DFT results

| crystal | space group | functional | DOS within ~0.2 eV of EF [states/eV per atom] |
|---|---|---|---|
| ordered ZnS0.75Se0.25 | Imm2, No. 44 | rev-vdW-DF2 | 0.090 |